{"formula": "In2SbI", "sg": "P6_3mc, no. 186", "case": "sheet, 1-layer-thick film", "xc": "PBE+D3(BJ)", "formation enthalpy [eV per atom]": -0.06}
{"formula": "SnGeHf2O6", "case": "sheet", "xc": "PBEsol+SOC", "remark": "doubtful: it includes the strain energy of another functional's geometry", "enthalpy of mixing from the two-dimensional end members SnHfO3 and GeHfO3 of the same structure type [meV atom⁻¹]": -0.539}